First-principles data

crystal	space group	method	remark	energy of mixing from GaAs and GaP in the P63mc structure [meV/atom]
Ga4AsP3	Cm	HSE06	doubtful: it includes the strain energy of another functional's geometry	6.743
monoclinic Ga4As3P	Cm	HSE06	doubtful: it includes the strain energy of another functional's geometry	6.657